Simulation summary

cubic MgSr3Ge2 in Pn-3m, cubic | DFT (PBEsol) | max. Γ phonon freq. (computed cell) 166.5 cm-1
orthorhombic Co3Mn3Zr3Si2Ge in Imm2, orthorhombic | optB88-vdW (remark: doubtful: it includes the strain energy of another functional's geometry) | E_f -0.38 eV per atom
gray antimony (Sb), +1% biaxial strain in the (11-20) plane, other dimensions held | r2SCAN+D3(BJ)-ATM | E(ε) − E(0) 1.690 meV/atom | direction-averaged in-plane stress σ_ip (positive for tension) 0.860 GPa
tetragonal MoTa2Hf in P4/mmm, tetragonal, on the lattice of TiTa2Mo | DFT (PBEsol) | in-plane ρλ product 4.898 10⁻¹⁶ Ω m² | ρ × λ parallel to the c axis 7.224 10⁻¹⁶ Ω m²
rhombohedral BSiSbN4 in R3, rhombohedral | r2SCAN meta-GGA | volume per atom 14.6 Å^3/atom
cubic MoBaO3, +3.6% biaxial strain in the (001) plane | HSE06 hybrid DFT | volume per atom 13.5 Å^3/atom
Ga2AlNSb2 in P3m1 | r2SCAN meta-GGA | minimum optical phonon frequency ω_min at the Γ point (imaginary modes negative) 33.34 cm-1
Mo2WB6 in R-3m | rSCAN | E_f -0.23 eV per atom
rhombohedral PdTiS2 in R-3m, rhombohedral | HSE06 hybrid DFT | average DOS within approximately ±0.2 eV of the Fermi level 0.275 states/eV per atom | avg. Fermi velocity v_F 3.224 10⁵ m/s
MgZn3Se2Te2 in C2 | DFT (PBEsol) | ε(0) 10.2
cubic Li3OI in Pm-3m, cubic | DFT (PBEsol) | incompressibility 48 GPa
orthorhombic NbWC2 in Pmm2, orthorhombic | r2SCAN-L | average DOS within approximately ±0.2 eV of the Fermi level 0.646 states/eV per atom | avg. Fermi velocity v_F 3.514 10⁵ m/s